Within PET-OMat-S (machine-learned potential), the Mg-La-Au-Ga compound MgLaAuGa [F-43m, cubic] (remark: without LO-TO splitting) is found to have a highest optical phonon frequency at Γ of 169 cm⁻¹. InAlTe2 [R-3m] was studied in MACE-MPA-0 (machine-learned potential), where its lowest ω_opt(Γ) (< 0 if imaginary) equals 43.10 cm⁻¹.